Relaxed structures from a DFT study of C on Si's site near the interface of nitrided SiO2 on 4H-SiC(11-20)

They can include metastable forms and reference structures, such as a clean host or a free molecule. Learned potentials proposed many of the starting structures, and made any amorphous part.

A periodic cell (C69H4N12O60Si106, charge +3, net moment 1 μB), relaxed in r2SCAN:
251
Lattice="10.6618 0 0 0 10.0772 0 0.2082 1.0451 27.3764" pbc="T T T"
Si 2.641 0.171 0.566
C 2.729 2.128 0.553
Si 0.95 2.872 0.616
Si 8.029 0.4 0.704
Si 9.947 5.386 0.658
Si 0.941 7.835 0.749
Si 6.207 7.815 0.687
C 6.311 9.69 0.695
Si 6.271 2.853 0.762
Si 4.59 5.288 0.755
N 7.853 2.148 0.916
N 0.871 4.633 0.857
N 6.211 4.603 0.901
N 4.635 7.035 0.91
N 10.019 7.132 0.907
N 1.018 9.598 0.865
C 0.046 2.121 2.134
C 8.942 4.663 2.126
C 3.62 9.654 2.127
Si 0.078 0.236 2.161
Si 5.383 0.262 2.182
C 5.353 2.143 2.243
Si 3.578 2.74 2.182
Si 8.909 2.775 2.167
C 3.589 4.637 2.216
Si 1.817 5.269 2.19
Si 7.166 5.285 2.185
C 1.878 7.147 2.221
C 7.208 7.168 2.152
Si 3.651 7.751 2.189
Si 8.986 7.797 2.171
C 8.965 9.695 2.159
Si 2.728 0.213 3.698
Si 8.076 0.244 3.725
C 2.701 2.11 3.723
Si 0.913 2.745 3.715
Si 9.817 5.278 3.719
Si 0.964 7.786 3.747
Si 6.305 7.794 3.721
C 0.944 9.675 3.748
C 6.287 9.683 3.728
C 8.068 2.144 3.755
Si 6.265 2.763 3.757
C 0.94 4.634 3.751
C 6.292 4.654 3.761
Si 4.49 5.269 3.752
C 4.52 7.166 3.767
C 9.832 7.174 3.756
Si 0.065 0.231 5.282
Si 5.4 0.232 5.269
C 0.054 2.122 5.279
C 5.385 2.125 5.292
Si 3.594 2.743 5.272
Si 8.932 2.756 5.293
C 3.61 4.63 5.291
C 8.946 4.642 5.28
Si 1.822 5.264 5.286
Si 7.16 5.278 5.29
C 1.842 7.158 5.295
C 7.175 7.168 5.282
Si 3.624 7.789 5.284
Si 8.955 7.794 5.287
C 3.615 9.676 5.268
C 8.945 9.679 5.284
C 2.718 2.121 6.823
C 8.052 2.126 6.84
Si 0.934 2.748 6.825
Si 6.266 2.752 6.829
C 0.944 4.633 6.83
C 6.278 4.638 6.832
Si 4.491 5.267 6.829
Si 9.824 5.272 6.827
C 4.504 7.16 6.834
C 9.834 7.162 6.838
Si 0.952 7.788 6.825
Si 6.282 7.792 6.818
C 0.948 9.673 6.836
C 6.278 9.676 6.818
Si 2.726 10.307 6.816
Si 8.06 10.311 6.824
C 5.383 2.123 8.362
C 10.715 2.12 8.369
Si 3.6 2.748 8.373
Si 8.934 2.749 8.384
C 3.606 4.634 8.365
C 8.939 4.635 8.371
Si 1.824 5.265 8.37
Si 7.158 5.268 8.372
C 1.835 7.159 8.364
C 7.168 7.159 8.364
Si 3.613 7.789 8.366
Si 8.945 7.788 8.373
C 3.611 9.675 8.365
C 8.945 9.675 8.37
Si 5.391 10.308 8.357
Si 10.724 10.307 8.38
C 2.713 2.121 9.919
C 8.047 2.127 9.932
Si 0.932 2.741 9.917
Si 6.264 2.748 9.905
C 0.934 4.628 9.904
C 6.27 4.635 9.904
Si 4.491 5.265 9.906
Si 9.818 5.258 9.918
C 4.501 7.162 9.908
C 9.832 7.153 9.921
Si 0.946 7.786 9.895
Si 6.277 7.789 9.897
C 0.951 9.672 9.932
C 6.284 9.671 9.888
Si 2.729 10.305 9.917
Si 8.059 10.312 9.909
C 5.382 2.118 11.426
C 3.607 4.638 11.435
Si 1.821 5.246 11.441
C 1.823 7.156 11.417
C 7.181 7.153 11.44
Si 3.615 7.787 11.446
Si 8.947 7.81 11.439
C 8.953 9.68 11.44
Si 5.408 10.305 11.423
C 10.711 2.116 11.457
Si 3.593 2.748 11.47
Si 8.927 2.721 11.5
C 8.924 4.634 11.471
Si 7.141 5.251 11.455
C 3.619 9.681 11.46
Si 10.736 10.301 11.491
Si 0.895 2.708 13.033
Si 6.252 2.717 12.994
C 0.916 4.627 12.993
C 6.249 4.593 13.001
Si 4.47 5.262 13
Si 9.824 5.284 12.994
C 4.515 7.15 12.987
C 9.832 7.238 13.042
Si 1.046 7.809 12.981
Si 6.261 7.787 12.968
C 6.305 9.667 12.962
Si 8.104 10.207 13.026
Si 2.742 10.335 13.022
C 2.673 2.14 13.051
C 8.041 2.067 13.093
C 0.988 9.678 13.087
N 7.182 7.039 14.233
N 2.022 7.111 14.238
N 10.579 1.972 14.349
N 5.224 2.119 14.266
N 3.479 4.616 14.315
C 9.434 7.959 14.29
N 9.171 9.341 14.295
Si 1.884 5.378 14.422
Si 5.38 10.439 14.407
Si 3.649 2.86 14.503
Si 7.184 5.303 14.465
Si 3.607 7.813 14.484
C 3.678 9.675 14.498
Si 9.006 2.756 14.591
C 8.975 4.696 14.556
Si 10.695 10.304 14.625
O 9.72 7.364 15.428
H 3.169 10.024 15.408
O 6.448 10.127 15.565
O 0.87 5.248 15.713
O 6.426 4.901 15.814
Si 9.951 5.655 15.838
H 8.436 2.286 15.869
O 4.249 7.269 15.857
O 3.15 2.509 16.015
O 0.52 9.878 16.118
O 4.142 4.68 17.119
Si 6.416 10.023 17.168
Si 5.721 5.042 17.257
O 9.454 5.49 17.345
Si 3.322 3.326 17.442
Si 4.641 7.589 17.405
O 5.133 9.118 17.53
O 7.792 9.368 17.621
O 6.354 1.421 17.762
O 5.84 6.564 17.767
Si 0.564 9.996 17.777
O 1.868 3.616 18.033
O 0.367 1.478 18.082
O 6.402 3.992 18.255
O 1.989 9.505 18.347
O 3.372 7.341 18.361
O 4.191 2.525 18.552
O 10.095 9.166 18.593
Si 5.808 2.566 18.741
Si 0.851 2.745 18.947
Si 9.819 5.181 18.917
Si 8.542 9.334 19.05
O 10.181 3.631 19.165
O 0.439 6.087 19.312
Si 2.78 8.487 19.345
O 8.588 5.585 19.883
O 7.886 8.104 19.854
O 4.069 9.17 20.03
O 8.283 10.657 19.951
O 6.303 2.35 20.239
O 1.628 2.305 20.285
O 1.829 7.898 20.512
Si 0.675 6.803 20.754
Si 8.438 6.927 20.8
Si 7.209 1.234 20.986
O 9.922 7.433 21.246
Si 4.566 9.791 21.434
O 6.144 10.179 21.471
O 3.678 1.047 21.595
Si 2.298 1.862 21.678
O 1.039 5.704 21.892
O 7.485 6.66 22.064
O 8.048 1.975 22.155
O 1.179 0.965 22.447
O 2.673 3.143 22.605
O 9.685 4.115 22.638
O 4.276 8.681 22.577
O 7.003 4.241 22.955
Si 8.324 3.297 23.052
Si 0.188 5.146 23.155
Si 6.833 5.819 23.296
O 5.298 6.344 23.537
Si 4.944 7.92 23.827
O 10.186 6.351 23.981
Si 1.029 10.84 24.039
O 6.401 8.561 24.054
Si 2.327 3.376 24.161
O 1.215 4.527 24.234
O 10.143 10.728 24.429
O 1.899 9.574 24.516
O 8.593 2.812 24.589
O 7.671 6.006 24.687
O 1.671 2.043 24.806
O 3.612 3.735 25.07
Si 9.093 6.662 25.099
O 4.027 8.223 25.15
O 8.907 8.267 25.055
O 7.574 10.537 25.057
Si 8.913 1.35 25.184
Si 7.45 8.943 25.185
Si 2.854 9.165 25.741
Si 4.051 3.991 26.584
O 9.525 6.122 26.58
O 6.926 8.391 26.619
O 3.396 10.482 26.61
O 9.206 1.331 26.785
O 5.599 3.469 26.826
H 0.403 3.6 26.77
O 4.11 5.616 26.841
O 1.904 8.361 26.794
H 5.992 11.075 27.169

A periodic cell (C69H4N12O60Si106, charge +3, net moment 1 μB), relaxed in r2SCAN:
251
Lattice="10.6618 0 0 0 10.0772 0 0.2082 1.0451 27.3764" pbc="T T T"
C 2.718 2.142 0.545
Si 2.633 0.181 0.557
Si 0.938 2.887 0.608
Si 8.014 0.415 0.699
Si 4.574 5.304 0.748
Si 9.935 5.401 0.65
Si 0.934 7.849 0.742
Si 6.191 7.83 0.68
C 6.296 9.705 0.688
Si 6.258 2.87 0.753
N 7.84 2.165 0.909
N 0.86 4.649 0.856
N 6.196 4.62 0.896
N 4.619 7.051 0.907
N 10.009 7.147 0.897
N 1.008 9.612 0.855
C 0.034 2.139 2.128
C 8.93 4.682 2.121
C 7.196 7.188 2.144
C 3.608 9.673 2.123
Si 0.069 0.252 2.153
Si 5.371 0.28 2.176
C 5.341 2.161 2.237
Si 3.566 2.757 2.173
Si 8.897 2.793 2.159
C 3.576 4.654 2.213
Si 1.806 5.289 2.186
Si 7.153 5.306 2.178
C 1.866 7.166 2.22
Si 3.639 7.769 2.188
Si 8.976 7.816 2.162
C 8.954 9.715 2.152
Si 2.717 0.233 3.695
Si 8.066 0.265 3.719
C 2.69 2.131 3.719
C 8.057 2.166 3.749
Si 0.902 2.766 3.708
Si 6.254 2.785 3.749
C 0.929 4.655 3.75
Si 4.479 5.291 3.747
Si 9.806 5.301 3.712
C 9.822 7.196 3.749
Si 0.954 7.808 3.746
Si 6.295 7.816 3.715
C 0.932 9.697 3.742
C 6.276 9.706 3.721
C 6.281 4.676 3.756
C 4.509 7.188 3.765
Si 0.057 0.254 5.279
Si 5.39 0.257 5.264
C 0.046 2.146 5.276
C 5.376 2.15 5.288
Si 3.584 2.768 5.268
Si 8.923 2.78 5.285
C 3.603 4.655 5.291
C 8.939 4.666 5.277
Si 1.813 5.289 5.283
Si 7.151 5.304 5.284
C 1.833 7.182 5.294
C 7.166 7.193 5.273
Si 3.616 7.813 5.286
Si 8.947 7.819 5.282
C 3.605 9.7 5.265
C 8.935 9.704 5.276
Si 8.05 0.261 6.816
C 2.711 2.148 6.823
C 8.045 2.154 6.834
Si 0.926 2.774 6.822
Si 6.258 2.781 6.824
C 0.939 4.659 6.832
C 6.274 4.667 6.83
Si 4.484 5.295 6.829
Si 9.819 5.298 6.823
C 4.496 7.189 6.837
C 9.828 7.188 6.831
Si 0.948 7.813 6.83
Si 6.276 7.82 6.811
C 0.939 9.698 6.832
C 6.268 9.705 6.81
Si 2.717 10.333 6.816
Si 5.378 10.342 8.35
C 10.71 2.146 8.368
C 5.376 2.156 8.36
Si 3.593 2.778 8.374
Si 8.928 2.779 8.376
C 3.606 4.664 8.37
C 8.939 4.665 8.371
Si 1.823 5.292 8.373
Si 7.156 5.302 8.367
C 1.831 7.185 8.371
C 7.162 7.194 8.351
Si 3.607 7.817 8.376
Si 8.94 7.817 8.364
C 3.6 9.705 8.365
C 8.935 9.703 8.358
Si 10.716 10.331 8.378
C 2.71 2.151 9.923
C 8.038 2.16 9.919
Si 0.929 2.767 9.918
Si 6.257 2.789 9.901
C 0.942 4.654 9.912
C 6.273 4.674 9.905
Si 4.491 5.299 9.913
Si 9.826 5.282 9.922
C 4.493 7.197 9.923
C 9.842 7.178 9.91
Si 0.959 7.809 9.917
Si 6.267 7.827 9.881
C 0.939 9.695 9.929
C 6.265 9.713 9.879
Si 2.714 10.333 9.922
Si 8.043 10.346 9.89
C 5.376 2.182 11.434
Si 7.154 5.304 11.446
C 7.168 7.205 11.406
Si 8.931 7.835 11.395
C 8.928 9.71 11.423
Si 5.37 10.36 11.408
C 10.702 2.134 11.452
Si 3.583 2.788 11.48
Si 8.921 2.76 11.48
C 3.627 4.68 11.455
C 8.931 4.665 11.474
Si 1.833 5.273 11.457
C 1.824 7.179 11.459
Si 3.623 7.816 11.485
C 3.595 9.713 11.467
Si 10.715 10.315 11.483
Si 6.316 7.868 12.949
C 6.254 9.73 12.928
Si 0.874 2.705 13.042
Si 6.253 2.799 13.005
C 0.929 4.638 13
C 6.311 4.706 13.039
Si 4.512 5.309 13.027
Si 9.842 5.287 13.016
Si 1.002 7.796 13.043
Si 8.013 10.298 12.967
Si 2.704 10.351 13.034
C 8.012 2.123 13.052
C 2.66 2.158 13.059
C 4.574 7.194 13.058
C 9.826 7.228 13.095
C 0.953 9.666 13.077
C 8.824 7.939 13.948
N 7.59 7.282 14.123
N 8.964 9.325 14.176
N 10.523 1.914 14.314
N 5.233 2.157 14.269
N 3.523 4.628 14.31
N 2.024 7.092 14.285
Si 1.918 5.348 14.446
Si 5.346 10.469 14.399
Si 3.652 2.881 14.505
Si 7.353 5.458 14.467
Si 3.599 7.833 14.542
C 3.644 9.702 14.507
Si 10.575 10.219 14.547
Si 8.977 2.724 14.572
C 9.04 4.649 14.59
H 3.144 10.067 15.416
O 6.383 10.076 15.555
H 8.372 2.234 15.825
O 1.024 4.965 15.759
O 6.478 5.226 15.781
O 9.796 6.917 15.924
O 4.22 7.338 15.944
O 3.155 2.525 16.014
Si 10.098 5.305 16.039
O 0.325 9.826 16.069
O 4.191 4.685 17.087
Si 5.758 5.114 17.229
Si 6.429 10.01 17.157
Si 3.375 3.328 17.442
O 9.639 4.759 17.475
Si 4.641 7.63 17.492
O 5.141 9.16 17.627
O 7.79 9.305 17.58
O 6.475 1.433 17.691
Si 0.499 9.949 17.718
O 5.822 6.592 17.859
O 0.386 1.437 18.076
O 1.942 3.541 18.125
O 6.489 4.003 18.126
O 1.944 9.428 18.211
O 4.305 2.523 18.495
O 3.408 7.361 18.484
O 10.081 9.1 18.577
Si 5.918 2.581 18.659
Si 0.995 2.585 19.038
Si 8.523 9.22 19.017
Si 9.915 4.899 19.077
O 0.43 5.993 19.32
Si 2.707 8.538 19.346
O 10.412 3.452 19.595
O 7.878 7.94 19.756
O 8.621 5.402 19.915
O 8.281 10.527 19.946
O 3.887 9.369 20.065
O 1.899 1.994 20.232
O 6.412 2.348 20.158
O 1.732 7.93 20.48
Si 0.648 6.771 20.736
Si 8.416 6.796 20.753
Si 7.234 1.19 20.945
O 9.873 7.352 21.222
O 6.137 10.158 21.414
Si 4.56 9.773 21.477
Si 2.363 1.779 21.752
O 3.761 1.011 21.945
O 1.05 5.71 21.899
O 7.439 6.58 22.012
O 8.075 1.934 22.118
O 1.16 0.944 22.462
O 4.325 8.54 22.499
O 2.606 3.153 22.586
O 9.677 4.12 22.637
O 6.994 4.179 22.945
Si 8.334 3.259 23.023
Si 0.185 5.148 23.152
Si 6.83 5.757 23.28
O 5.303 6.278 23.572
Si 4.951 7.86 23.815
O 10.197 6.363 23.975
O 6.4 8.524 24.037
Si 1.019 10.822 24.054
Si 2.301 3.373 24.157
O 1.194 4.526 24.247
O 1.905 9.565 24.518
O 10.139 10.686 24.453
O 8.603 2.778 24.561
O 7.691 5.966 24.655
O 1.657 2.036 24.809
O 7.559 10.519 25.046
O 3.593 3.736 25.06
Si 9.092 6.649 25.086
O 4.029 8.217 25.124
O 8.888 8.25 25.059
Si 8.902 1.325 25.178
Si 7.433 8.925 25.176
Si 2.864 9.159 25.738
Si 4.037 4.003 26.572
O 9.518 6.119 26.575
O 6.898 8.391 26.613
O 3.398 10.482 26.608
O 9.184 1.333 26.779
O 5.586 3.486 26.818
H 0.389 3.618 26.763
O 4.094 5.629 26.834
O 1.913 8.363 26.799
H 5.979 11.09 27.161

A periodic cell (C69H4N12O60Si106, charge +4), relaxed in r2SCAN:
251
Lattice="10.6618 0 0 0 10.0772 0 0.2082 1.0451 27.3764" pbc="T T T"
C 2.725 2.131 0.548
Si 2.639 0.176 0.551
Si 0.943 2.871 0.607
Si 9.939 5.388 0.646
Si 8.027 0.402 0.694
Si 6.265 2.857 0.749
Si 4.581 5.293 0.745
Si 0.94 7.836 0.736
Si 6.201 7.819 0.674
C 6.305 9.694 0.69
N 7.844 2.15 0.916
N 0.863 4.633 0.86
N 6.202 4.606 0.9
N 4.63 7.038 0.912
N 10.019 7.133 0.905
N 1.018 9.598 0.868
C 0.041 2.122 2.134
C 8.939 4.665 2.124
C 7.202 7.17 2.145
C 3.614 9.656 2.127
Si 0.074 0.239 2.157
Si 5.38 0.266 2.175
C 5.349 2.145 2.24
Si 3.571 2.744 2.173
Si 8.902 2.779 2.162
C 3.585 4.639 2.215
Si 1.811 5.271 2.187
Si 7.16 5.29 2.179
C 1.872 7.148 2.22
Si 3.647 7.755 2.183
Si 8.983 7.8 2.162
C 8.959 9.697 2.157
Si 2.724 0.216 3.695
Si 8.071 0.246 3.72
C 2.699 2.111 3.723
Si 0.909 2.747 3.713
Si 4.485 5.271 3.749
Si 9.812 5.28 3.714
Si 0.96 7.788 3.744
Si 6.302 7.797 3.712
C 0.94 9.676 3.748
C 6.281 9.685 3.723
C 8.064 2.145 3.754
Si 6.261 2.767 3.752
C 0.937 4.634 3.753
C 6.288 4.656 3.759
C 4.515 7.168 3.767
C 9.828 7.174 3.751
Si 0.061 0.233 5.281
Si 5.396 0.235 5.264
C 0.051 2.123 5.281
C 5.382 2.127 5.29
Si 3.592 2.746 5.272
Si 8.93 2.758 5.29
C 3.609 4.632 5.293
C 8.944 4.643 5.278
Si 1.819 5.264 5.286
Si 7.157 5.28 5.285
C 1.839 7.159 5.294
C 7.171 7.17 5.272
Si 3.621 7.792 5.285
Si 8.951 7.796 5.281
C 3.611 9.678 5.269
C 8.941 9.68 5.28
C 2.716 2.122 6.827
C 8.05 2.127 6.838
Si 0.933 2.75 6.826
Si 6.265 2.756 6.826
C 0.944 4.633 6.834
C 6.278 4.641 6.83
Si 4.49 5.269 6.83
Si 9.824 5.271 6.822
C 4.502 7.162 6.836
C 9.833 7.162 6.828
Si 0.951 7.789 6.827
Si 6.282 7.795 6.809
C 0.945 9.673 6.836
C 6.274 9.679 6.814
Si 2.723 10.309 6.818
Si 8.055 10.313 6.819
C 7.169 7.163 8.346
C 5.381 2.127 8.361
C 10.716 2.119 8.373
Si 8.932 2.75 8.382
Si 3.6 2.751 8.377
C 3.61 4.636 8.37
C 8.943 4.634 8.367
Si 1.826 5.264 8.374
Si 7.159 5.273 8.366
C 1.839 7.157 8.365
Si 3.615 7.791 8.376
Si 8.948 7.788 8.366
C 3.607 9.677 8.369
C 8.944 9.673 8.363
Si 5.387 10.314 8.353
Si 10.723 10.306 8.384
C 2.718 2.121 9.928
C 8.045 2.123 9.927
Si 0.931 2.74 9.927
Si 6.262 2.756 9.904
C 0.946 4.625 9.913
C 6.278 4.64 9.902
Si 4.494 5.27 9.914
Si 9.822 5.253 9.915
C 9.847 7.147 9.9
C 4.504 7.165 9.919
Si 0.963 7.781 9.913
Si 6.284 7.795 9.884
C 0.949 9.667 9.935
C 6.273 9.679 9.882
Si 2.729 10.305 9.928
Si 8.054 10.312 9.907
C 5.388 2.14 11.437
Si 7.151 5.273 11.447
C 1.841 7.149 11.441
C 7.186 7.167 11.392
Si 8.965 7.789 11.43
C 8.95 9.669 11.43
Si 5.404 10.319 11.428
C 10.711 2.108 11.462
Si 8.919 2.721 11.496
Si 3.589 2.756 11.49
C 3.627 4.645 11.454
C 8.933 4.619 11.459
Si 1.83 5.244 11.461
Si 3.647 7.786 11.488
C 3.608 9.68 11.478
Si 10.729 10.293 11.502
C 6.295 9.68 12.946
Si 6.262 2.765 13.014
C 0.934 4.605 13.005
C 6.295 4.664 13.028
Si 4.499 5.283 13.033
Si 9.83 5.265 12.987
C 4.604 7.161 13.044
C 9.83 7.189 13.015
Si 0.997 7.782 13.019
Si 6.389 7.808 12.981
Si 8.077 10.23 13.036
Si 2.721 10.328 13.049
C 2.671 2.131 13.064
C 8.036 2.079 13.082
Si 0.876 2.683 13.062
C 0.953 9.649 13.091
N 2.057 7.105 14.229
N 7.556 7.183 14.18
N 10.542 1.911 14.34
N 5.229 2.134 14.265
N 3.485 4.614 14.317
C 8.978 7.738 14.287
N 9.032 9.312 14.264
Si 1.884 5.382 14.448
Si 5.381 10.449 14.411
Si 3.65 2.862 14.526
Si 7.305 5.417 14.476
Si 3.63 7.817 14.522
C 3.675 9.682 14.51
Si 8.996 2.742 14.602
C 9.014 4.654 14.558
Si 10.595 10.213 14.619
O 9.574 7.25 15.447
H 3.19 10.027 15.436
O 6.432 10.112 15.568
O 0.877 5.265 15.73
O 6.454 5.074 15.783
H 8.396 2.258 15.861
Si 9.938 5.643 15.865
O 4.234 7.288 15.908
O 3.159 2.508 16.029
O 0.431 9.819 16.109
O 4.179 4.681 17.081
Si 5.751 5.081 17.24
Si 6.419 10.02 17.178
O 9.467 5.383 17.367
Si 3.349 3.342 17.454
Si 4.639 7.601 17.46
O 5.131 9.133 17.56
O 7.794 9.359 17.618
O 6.374 1.43 17.74
O 5.836 6.578 17.82
Si 0.537 9.977 17.764
O 0.386 1.473 18.039
O 1.892 3.615 18.044
O 6.455 3.994 18.181
O 1.971 9.476 18.3
O 3.379 7.341 18.418
O 4.234 2.557 18.557
O 10.088 9.159 18.612
Si 5.853 2.588 18.718
Si 0.878 2.716 18.942
Si 9.83 5.134 18.946
Si 8.533 9.314 19.056
O 10.218 3.594 19.223
O 0.434 6.073 19.323
Si 2.75 8.506 19.355
O 7.873 8.073 19.841
O 8.589 5.548 19.897
O 4.01 9.244 20.034
O 8.283 10.638 19.955
O 6.354 2.379 20.214
O 1.676 2.234 20.254
O 1.794 7.922 20.517
Si 0.661 6.804 20.759
Si 8.425 6.902 20.795
Si 7.217 1.24 20.979
O 9.902 7.419 21.251
Si 4.558 9.809 21.442
O 6.136 10.196 21.452
O 3.696 1.068 21.686
Si 2.299 1.857 21.684
O 1.041 5.715 21.903
O 7.467 6.646 22.058
O 8.055 1.969 22.158
O 1.167 0.965 22.443
O 2.624 3.167 22.59
O 9.681 4.122 22.644
O 4.284 8.665 22.556
O 6.996 4.229 22.963
Si 8.324 3.295 23.051
Si 0.184 5.154 23.158
Si 6.824 5.808 23.293
O 5.292 6.336 23.547
Si 4.945 7.915 23.814
O 10.183 6.362 23.983
O 6.401 8.563 24.042
Si 1.021 10.839 24.033
Si 2.305 3.382 24.153
O 1.198 4.535 24.254
O 10.138 10.717 24.434
O 1.894 9.575 24.514
O 8.595 2.811 24.592
O 7.664 6.006 24.685
O 1.663 2.043 24.803
O 3.599 3.733 25.06
Si 9.084 6.664 25.09
O 4.032 8.227 25.142
O 8.901 8.269 25.066
O 7.568 10.539 25.073
Si 8.911 1.349 25.179
Si 7.444 8.944 25.175
Si 2.856 9.165 25.726
Si 4.044 3.995 26.567
O 9.513 6.12 26.578
O 6.91 8.388 26.611
O 3.396 10.482 26.607
O 9.21 1.337 26.786
O 5.591 3.472 26.821
H 0.393 3.599 26.764
O 4.099 5.619 26.837
O 1.913 8.361 26.793
H 5.994 11.077 27.159
